Computed values

1. Al3B2N5 (R3m), v_N^{0} defect (site 2 of 5), 40-atom cell, μi = μi(pure element): DFT-PBEsol energy of formation 4.2 eV
2. Li2NaSb (Fm-3m), Na_Li^{0} defect, 32-atom cell, μi = μi(pure element): DFT-PBEsol energy of formation 0.6 eV
3. Ac2BrH2P (P-3m1), v_Ac^{0} defect, 24-atom cell, μi = μi(pure element): DFT-PBEsol energy of formation 6.6 eV
4. FO4PV (P-1), Va_P^{0} defect, 28-atom cell, μi = μi(pure element): DFT-PBEsol energy of formation 6.4 eV
5. AgMo5 (C2/m), Ag_Mo^{0} defect (site 3 of 3), 36-atom cell, Ag-rich growth conditions: DFT (LDA) (remark: doubtful: it includes the strain energy of another functional's geometry) energy of formation 1.0 eV
6. CdSn4Te5 (I4/mmm), v_Te^{0} defect (next to 1 Cd and 5 Sn), 50-atom cell, μi = μi(pure element): hybrid DFT (HSE06) (remark: doubtful: it includes the strain energy of another functional's geometry) energy of formation 2.3 eV
7. AsMgPd2 (Pnma), Pd_Mg^{0} defect, 32-atom cell, μi = μi(pure element): DFT-PBEsol energy of formation 1.3 eV
8. Ga2O4Sr (I-42d), Sr_i^{0} defect, 28-atom cell, μi = μi(pure element): DFT-PBEsol energy of formation 2.1 eV
9. HgIn2Te2 (P-1), Te_i^{0} defect, 30-atom cell, μi = μi(pure element): DFT-PBEsol (remark: doubtful: a label or description may not fit the structure that was computed) energy of formation 0.1 eV
10. MgZn2S3 (P31m), neutral S-on-Zn antisite (site 2 of 2), 36-atom cell, from the pure elements: hybrid DFT (HSE06) (remark: doubtful: it includes the strain energy of another functional's geometry) energy of formation 4.5 eV
11. AlGeSc (P4/nmm), Sc_i^{0} defect, 24-atom cell, μi = μi(pure element): DFT (LDA) (remark: doubtful: it includes the strain energy of another functional's geometry) energy of formation 3.3 eV
12. S3Te5Zn8 (Pm), v_Zn^{0} defect (site 1 of 8), 32-atom cell, μi = μi(pure element): DFT (LDA) (remark: doubtful: it includes the strain energy of another functional's geometry) energy of formation 2.3 eV